First-principles data

Q: What does PBE give for 3C-SiC (remark: doubtful: it includes the strain energy of another functional's geometry)?
A: The energy relative to the P3m1 structure is 0.32 meV/atom.